We ran DFT (r2SCAN) on CsAgTe (P63/mmc) and found that its formation energy is -0.79 eV atom⁻¹. We ran DFT (PBEsol) on CoNiCu (I4mm) and found that its formation energy is 0.06 eV atom⁻¹.